Within DFT (r2SCAN), the AuPd₂Y₂ (1 0 0) surface [P4/mbm] (t_film = 11.1 Å) is found to have a theoretical band gap of 0.00 eV.
Within optPBE-vdW, Pd4CdGa [P1] is found to have a theoretical band gap of 0.00 eV.
the AlGaNAs (1 1 0) surface [P222₁] (t_film = 10.7 Å) was studied in HSEsol, where its theoretical band gap equals 0.69 eV.
the Be₂MgN₂ (10-11) surface [P-3m1] (t_film = 13.6 Å) was studied in WC, where its theoretical band gap equals 2.88 eV.
Within r2SCAN+rVV10, the (100) surface of MoPtNi2 [I-4m2] (5.4 Å film) is found to have a theoretical band gap of 0.00 eV.
Within hybrid DFT (HSE06), the CoCeGeH (1 0 1) surface [P4/nmm] (t_film = 10.4 Å) (remark: doubtful: the gap is so narrow that the bands may be crossed or inverted) is found to have a theoretical band gap of 0.11 eV.
When bulk ZrS2 (P-3m1) is measured, the band gap is 1.82 eV. Within hybrid DFT (HSE06), the ZrS₂ (0 0 1) surface [Fd-3m] (t_film = 7.7 Å) is found to have a theoretical band gap of 1.44 eV.
Within DFT-PBEsol, a (100) film of Y2Pd2In (about 8 Å thick, with Cu for the outermost Pd) is found to have a theoretical band gap of 0.00 eV.
Within HSE12, PdNiK₄Te₄ [C2/m] is found to have a theoretical band gap of 1.09 eV.
VMoW₂O₈ [Cmm2] was studied in DFT (LDA), where its theoretical band gap equals 0.00 eV.
Ga₄V₂Zr [I4/mmm] was studied in r2SCAN+D3(BJ)-ATM, where its theoretical band gap equals 0.00 eV.
the Au₅PdCa₆ (0 1 0) surface [Cmmm] (t_film = 22.6 Å) was studied in HISS, where its theoretical band gap equals 0.00 eV.
the RuV₃ (1 1 0) surface [Fm-3m] (t_film = 10.4 Å) was studied in HISS, where its theoretical band gap equals 0.00 eV.
the AuPd₂Ca₃ (1 1 0) surface [P4/mmm] (t_film = 7.4 Å) was studied in HSE12, where its theoretical band gap equals 0.00 eV.
Hf₂Si [P-62m] was studied in hybrid DFT (HSE06), where its theoretical band gap equals 0.00 eV.
Within DFT-PBEsol, FeAl6 [Cmcm] is found to have a theoretical band gap of 0.00 eV.
Within WC, the Ga₃Mg (1 1 1) surface [Pm-3m] (t_film = 9.5 Å) is found to have a theoretical band gap of 0.00 eV.
the AlCoIrHf (1 1 0) surface [F-43m] (t_film = 4.3 Å) was studied in hybrid DFT (HSE06), where its theoretical band gap equals 0.00 eV.
Sn₆Si₅C [Cm] was studied in hybrid DFT (HSE06), where its theoretical band gap equals 0.00 eV.
Within DFT-PBEsol, the RhZrHf₄ (1 1 0) surface [P4/mmm] (t_film = 4.5 Å) is found to have a theoretical band gap of 0.00 eV.
The (110) surface of Ta4Ru [I4/m] (15.3 Å film) was studied in hybrid DFT (HSE06), where its theoretical band gap equals 0.00 eV.
Within hybrid DFT (HSE06), CuBeSeTe [Cc] is found to have a theoretical band gap of 0.00 eV.
the CuAuSr₂ (0 1 0) surface [P2₁/m] (t_film = 6.7 Å) was studied in HSEsol+SOC, where its theoretical band gap equals 0.00 eV.
Within HSEsol, the (100) surface of ScCo4Sb2 [P42/mnm] (7.3 Å film) is found to have a theoretical band gap of 0.00 eV.
Within HSEsol, the NaRb₂As (11-20) surface [P6₃/mmc] (t_film = 10.8 Å) is found to have a theoretical band gap of 0.50 eV.
Nb3W3Al2 [R32] was studied in rev-vdW-DF2, where its theoretical band gap equals 0.00 eV.
Within hybrid DFT (HSE06), the MoRb₂O₂S₂ (0 0 1) surface [C2/c] (t_film = 8.4 Å) is found to have a theoretical band gap of 3.53 eV.
Within DFT-PBEsol, ordered Mo₁.₅W₀.₅CoNi₄Cu [I4/mmm] is found to have a theoretical band gap of 0.00 eV.
A (10-10)-oriented film of TlYMg (about 13 Å thick, with gold in place of the outermost thallium) was studied in DFT (LDA), where its theoretical band gap equals 0.00 eV.
VTaSe₅ [Pmn2₁] was studied in r2SCAN+rVV10, where its theoretical band gap equals 0.63 eV.
In₅Hf₂Lu [Cmmm] was studied in DFT (r2SCAN), where its theoretical band gap equals 0.00 eV.
Within hybrid DFT (HSE06), V₂CaSr₂O₈ [Cm] is found to have a theoretical band gap of 5.28 eV.